First-principles data

According to r²SCAN+D3(BJ), a two-dimensional crystal of Li2H6PtO6 (P-3, #147) (2-layer) (remark: doubtful: the cell isn't fully relaxed) has an EA of 1.53 eV.

At the r²SCAN+SOC level, a neutral beryllium vacancy (V_Be) (next to 4 Te) in Zn4Be2SeTe5 (Cm, #8) (36-atom cell, chemical potentials of the pure elements) (remark: doubtful: it includes the strain energy of another functional's geometry) shows a ΔEf of 1.89 eV.

According to DFT-PBEsol, a (110)-cut slab of RuBa2NaO6 (thickness of about 12 Å, with substitution of the outermost O by S) has a net spin moment of 0.20 μB/atom.

According to DFT (LDA), a substitutional magnesium impurity at the lithium site (Mg_Li) (next to 6 Cl) in Li4Cl3Br (Pm-3m, #221) (1 out of 32) has a total magnetization of the cell of 1 μ_B and a largest local spin magnetic moment μ_spin of 0.200 μ_B.

According to HISS, ZnLiRbO2 (I-4m2, #119) has a calculated minimum direct energy gap of 4.850 eV.

According to mBEEF, the (100) surface plane of InPd7Ge2 (I4/mmm, #139) (d_slab = 8.0 Å) has an electron work function of 4.62 eV.

According to HISS, a neutral tantalum-on-tungsten antisite (Ta_W) (next to 1 S and 5 Se) in W3TaS3Se5 (Cm, #8) (simulation box of 24 atoms) has an electronic DOS in a window of about ±0.4 eV centered on the Fermi energy of 0.315 states/eV per atom.

At the MACE-MPA-0 (machine-learned potential) level, Pd3Ag (Pm-3m) shows an average volume per atom of 16.0 Å³/atom.

At the r²SCAN+SOC level, a neutral W vacancy in Nb2WSi6 (C222) (36-atom cell) shows an electronic DOS in a window of about ±0.4 eV centered on the Fermi energy of 0.301 states/eV per atom.

According to DFT-HSE06, the (11-20) surface plane of Cu2NiRh (R-3m, #166) (d_slab = 7.7 Å) (remark: doubtful: it includes the strain energy of another functional's geometry) has a γ_surf of 1.78 J/m2.

According to HISS, the (100) surface plane of GaNiV4 (Cmmm, #65) (d_slab = 5.9 Å) has an electron work function of 4.39 eV.

At the DFT-PBEsol level, the neutral tellurium self-interstitial (Te_i) in U2O2Te (I4/mmm, #139) (25-atom cell, chemical potentials of the pure elements) shows a ΔEf of 1.08 eV.

At the DFT-HSE06 level, AlRu3Ta2 (P4/mmm, #123) (remark: doubtful: it includes the strain energy of another functional's geometry) shows an E_form of -0.75 eV/atom.

According to DFT-r2SCAN, a neutral zirconium vacancy (V_Zr) in Pt2CoZr (P4/mmm, #123) (simulation box of 32 atoms) has a mean radial displacement of the defect's first coordination shell (positive outward) of -0.058 Å and a maximum host-atom displacement of 0.076 Å.

According to DFT-r2SCAN, the (010) surface plane of Ir5Cr (Cmmm, #65) (d_slab = 5.7 Å) has a net spin moment of 0.22 μB/atom.

According to DFT-PBEsol, MgB2S4 (I4/m, #87) has an E_form of -0.68 eV/atom.

According to r²SCAN+SOC, the (110) surface plane of La2MgCa (P4mm, #99) (d_slab = 5.2 Å) has an electron work function of 2.71 eV.

According to MACE-MPA-0 (machine-learned potential), Al13Co4 (Pnnm, #58) has a Hill-averaged shear modulus GH of 63.85 GPa, a VRH Young's modulus of 164.9 GPa and a ν (Hill average) of 0.291.

According to DFT-r2SCAN, a neutral selenium vacancy (V_Se) in Cd3Se2Te (I-4m2, #119) (30-atom cell, chemical potentials of the pure elements) has a ΔEf of 3.14 eV.

At the DFT-HSE06 level, RbCs3Te2Cl8Br4 (P-4m2, #115) shows an E_form of -1.31 eV/atom.

At the DFT-r2SCAN level, the (11-20) surface plane of AlAgCo2 (P3m1, #156) (d_slab = 4.0 Å) shows an electron work function of 4.38 eV.

At the DFT-HSE06 level, Cu12W2Zn (C2/m, #12) (remark: doubtful: it includes the strain energy of another functional's geometry) shows an alloy formation enthalpy from the R-3m parent compounds WCu4 and ZnCu4 of 7.692 meV/atom.

According to DFT-r2SCAN, Ir9Nb2Hf (P-3m1, #164) has a calculated density of 19.35 g cm⁻³, a mean NN distance of 2.747 Å, a unit-cell parameter a of 5.534 Å, a c of 6.776 Å, an average bond length from Nb to its 12 closest atoms of 2.760 Å and an average bond length from Hf to its 12 closest atoms of 2.781 Å.

At the DFT (LDA) level, Te substituting for As (site 1 of 3) in Ga8PAs7 (R3) (1 in 14) shows a calculated energy gap between occupied and unoccupied states of 0.000 eV.